Q: What does LAK on r²SCAN geometries give for an O atom (neighbours Ga at 1.94 Å (which has 5 O), Zn at 1.95 Å (4 O), In at 2.21 Å (5 O), In at 2.33 Å (4 O); 4.62 Å from the defect) at an O vacancy holding two H (charge +1; as one H on metal and a hydroxyl; the missing O was bonded to 1 In, 1 Ga and 1 Zn; nearest metals Ga at 1.7 Å, Zn at 2.0 Å, Zn at 2.9 Å, In at 3.0 Å and In at 3.6 Å) in a-InGaZnO4 (low density, 5.24 g/cc) (remark: not checked against measurements; a learned potential made the glass)?
A: The isotropic ¹⁷O hyperfine coupling is -62.6 MHz, the principal ¹⁷O hyperfine value (smallest in size) is -54.2 MHz, the principal ¹⁷O hyperfine value (middle in size) is -54.6 MHz and the principal ¹⁷O hyperfine value (largest in size) is -79.0 MHz.